{"compound": "rock-salt PbSe", "space_group": "Fm-3m", "system": "(111) biaxial strain, ε = -2%", "method": "GFN1-xTB (tight binding)", "energy difference ΔE with respect to the unstrained lattice [meV per atom]": 5.381, "average in-plane stress (tensile positive) [GPa]": -1.647}
{"compound": "Ba2ZrPbO6", "space_group": "Fm-3m", "system": "+1% biaxial strain in the (111) plane", "method": "PBEsol", "energy difference ΔE with respect to the unstrained lattice [meV per atom]": 2.146, "average in-plane stress (tensile positive) [GPa]": 2.499}
{"compound": "LiBS2", "space_group": "P3m1", "system": "+2% uniaxial strain along [0001]", "method": "rev-vdW-DF2", "energy difference ΔE with respect to the unstrained lattice [meV per atom]": 2.168, "stress along the uniaxial loading direction (positive for tension) [GPa]": 2.251}
{"compound": "CoF3", "space_group": "R-3c", "system": "[11-20]–[0001] shear strain: +5.4%", "method": "MACE-MPA-0 (machine-learned potential)", "energy difference ΔE with respect to the unstrained lattice [meV per atom]": 5.224, "shear stress component [GPa]": 2.261}
{"compound": "Ti3MoCN", "space_group": "Imm2", "system": "uniaxial strain ∥ [010]: -3%", "method": "CHGNet 0.3.0 (machine-learned potential)", "energy difference ΔE with respect to the unstrained lattice [meV per atom]": 8.984, "stress along the uniaxial loading direction (positive for tension) [GPa]": -7.827}
{"compound": "Zn3InAlO6", "space_group": "R3m", "system": "+2% biaxial strain in the (0001) plane, other dimensions held", "method": "LDA", "energy difference ΔE with respect to the unstrained lattice [meV per atom]": 10.36, "average in-plane stress (tensile positive) [GPa]": 7.070}
{"compound": "Sn2Si3Ge5", "space_group": "R3m", "system": "+2.25% shear strain between [010] and [001]", "method": "PBEsol", "energy difference ΔE with respect to the unstrained lattice [meV per atom]": 1.520, "shear stress component [GPa]": 0.906}
{"compound": "InSbTe3", "system": "freestanding sheet, biaxially strained in plane by -0.75%", "method": "PBEsol", "energy difference ΔE with respect to the unstrained lattice [meV per atom]": 0.995, "mean in-plane 2D stress (positive = tensile) [N/m]": -0.581}